First-principles data

Calculations on the etch step (*Ge)(*GeH)(*Si)SiH + H2O2(g) → (*Ge)(*Si)SiH(OH) + *GeH(OH) (H2O2 breaking the Si-Ge dimer bond) on Si$_{0.5}$Ge$_{0.5}$(100)(2×1) with one H per dimer atom (reactant-state bonds at one Si centre: r(Si–H) = 1.49 Å, r(Si–Si) = 2.36 Å, r(Si–Ge) = 2.40/2.45 Å, cell area = 1.22 nm²) with r2SCAN+rVV10 (remark: not checked against measurements; one random arrangement of the alloy) yield an adsorption energy of the unreacted molecule (negative = exothermic) of -0.27 eV and a ΔE$_{rxn}$ (separated reactants → product) of -4.71 eV.
Calculations on a Si atom (in Br3Si; bonded to 3 Br, and to Si of the surface) of reacted SiBr4 (split into Br3Si (on Si) and Br (on Si)) on adsorbate-free Si(100) with buckled Si-Si dimers in a p(2×2) arrangement (adsorbate coverage of 0.85 per nm²) with r2SCAN on r2SCAN+rVV10 geometries (remark: other products may be lower) yield a ground-state partial charge on Si from Bader analysis of 1.58 e, a final-state partial charge on Si from Bader analysis, including the charge of the core hole of 0.63 e and a number of electrons gained by the adsorbate on core-hole formation from Bader analysis, which overestimates the charge transfer of 0.53.
Calculations on the step in which adsorbed CH$_2$CH and adsorbed O react to give adsorbed C$_2$H$_2$ and adsorbed OH on Ru(0001) with rev-vdW-DF2 (remark: this method missed its lab check) yield an E$_{TS}$ − E$_{IS}$, with the reactants adsorbed separately as the initial state of 1.34 eV.
Calculations on the Σ9 (114)[1-10] symmetric tilt grain boundary in rock-salt TiN with r2SCAN (remark: not checked against measurements) yield a reversible work of separation into plain, relaxed crystal faces of 2.18 J/m2 and a work of separation of the perfect crystal along the grain boundary planes of 4.74 J/m2.
Calculations on the reaction O-H* + HfCl4 → O-HfCl3* + HCl at a full inhibitor layer of butyltrihydroxysilane (bound by Si(nBu)(OH)3 + H* → SiC4H11O2* + H2O; 2.8 per nm²), less one molecule per cell, on amorphous SiO2 with 4.1 OH per nm² (1.45 nm² cell) with r2SCAN+rVV10 (remark: one patch of a glass that a learned potential made; the slab has a lower form) yield a H–Cl distance of the forming or breaking bond in the activated complex of 1.41 angstrom, a Hf–O distance of the forming or breaking bond in the activated complex of 2.11 angstrom, an O–H distance of the forming or breaking bond in the activated complex of 1.47 angstrom and a Hf–Cl distance of the forming or breaking bond in the activated complex of 2.68 angstrom.
With r2SCAN, we obtain for an O atom (neighbours In at 2.03 Å (which has 6 O), In at 2.04 Å (5 O), In at 2.07 Å (5 O); 2.66 Å from the defect) at interstitial H (charge -1; as H on metal; nearest metals In at 1.8 Å, In at 2.1 Å, Zn at 2.9 Å, In at 3.4 Å and In at 3.5 Å) in amorphous InGaZnO4 of low density (5.53 g/cm³) (remark: not checked against measurements; a learned potential made the glass; usually not the lowest form at this charge; without the cell's charged background, about 0.2 eV higher per unit of positive charge; with the core hole its sign may differ) an initial-state O 1s core-level shift (CLS) from the mean O binding energy in the defect-free film of -0.83 eV and an initial-state contribution to the O 1s binding energy shift, referenced to the same atom with no defect present of -0.32 eV.
With rev-vdW-DF2, we obtain for Mo(C6H6) adsorbed on Si-terminated tetragonal MoSi2(112) a shortest adsorbate-to-substrate Mo–Si bond distance of 2.59 angstrom, a shortest Mo-Mo bond length at the adsorbate/surface interface of 3.25 angstrom, a longest intra-adsorbate Mo-C bond length of 2.34 angstrom and a max. C-C bond length (adsorbate) of 1.43 angstrom.
With rev-vdW-DF2, we obtain for the reaction SiCl3OC(CH3)(CHC(CH3)(O))* → acac* + SiCl3* on Ni/Si-terminated NiSi(111) (acac: acetylacetonate) (remark: this method missed its lab check; a lower, chelated state may have been missed; only an estimate, as no saddle converged) a forward barrier E$_a$,fwd, referenced to the adsorbed reactant of 1.13 eV.